Computed values

Compound, Symmetry, Case, Method, Remark, Electron affinity [eV]
BiNbO4, C2/c, "(010) surface, 11.2 Å film", DFT (LDA), -, 5.0
orthorhombic barium metasilicate(0 0 1) slab, -, thickness t = 18.7 Å, hybrid DFT (HSE06), -, 0.8
Zn3S2Te(10-10) slab, No. 186, thickness t = 3.4 Å, hybrid DFT (HSE06), -, 3.3
TlCdBr3(0 0 1) slab, No. 62, thickness t = 7.6 Å, SG4, -, 3.0
Bi4Sb2S2Te7, No. 1, "nanosheet, layer count 1", TASK, doubtful, 4.2
geikielite (magnesium titanate), -, "(10-11) surface plane, thickness t = 4.2 Å", r2SCAN+D3(BJ), -, 1.7
AsSeCl, No. 12, "nanosheet, number of layers: 3", rVV10, -, 5.0
AlBN2(1 0 0) slab, No. 115, thickness t = 9.8 Å, hybrid DFT (HSE06), -, 2.8
tetragonal SFMO(1 0 0) slab, No. 87, thickness t = 5.5 Å, hybrid DFT (HSE06), -, 2.5
Zn6S5Te, C2, "(100) surface, 11.6 Å film", DFT (r2SCAN), -, 3.5
K2NaTiOF5(1 0 0) slab, No. 107, thickness t = 11.7 Å, DFT-PBEsol, -, 2.9
Sr2ZnPBi(1 1 0) slab, No. 36, thickness t = 8.5 Å, MVS, -, 1.5
ZrSeTe, -, nanosheet, r2SCAN+D3(BJ)-ATM, -, 4.9
Ga4BP4Sb(11-20) slab, No. 160, thickness t = 7.6 Å, HISS, doubtful: this k-mesh is coarse for a metal, 4.1
Ge3Si(0 0 1) slab, No. 11, "H-passivated thin film, t = 13.0 Å", HSEsol, -, 3.5
Sr2CuP2O8(0 0 1) slab, No. 12, thickness t = 18.8 Å, DFT (r2SCAN), not the ground state, 4.6
trigonal Na3InCl6(0001) slab, -, thickness t = 6.2 Å, DFT (LDA), -, 3.2
CuAl2Se3I(0 1 0) slab, No. 8, thickness t = 9.7 Å, DFT-PBEsol, doubtful: this method may have relaxed the cell to another structure than the given one, 4.7
KSnH(0 1 0) slab, No. 11, thickness t = 6.9 Å, r2SCAN+SOC, -, 1.4
MgPbF6, R-3, "(11-20) surface, 13.3 Å film", DFT-PBEsol, -, 6.8
CsHIF7(0 1 0) slab, No. 2, thickness t = 15.5 Å, r2SCAN+SOC, -, 3.5
GaAlP2(0 0 1) slab, No. 10, thickness t = 6.5 Å, DFT (LDA), -, 3.4
CsNaTe, P4/nmm, "(100) surface, 5.2 Å film", hybrid DFT (HSE06), -, 1.0
BaYb2NiO5(1 0 0) slab, No. 71, thickness t = 5.5 Å, optPBE-vdW, "doubtful: the cells may be in different spin or electronic states, so their differences needn't come from the stated change; 4f levels left out", 3.0